Computed values

[PET-OMat-S+D3(BJ) (machine-learned potential)] Cd3Mg3SSe5 (P3m1): volume per atom = 26.6 Å3/atom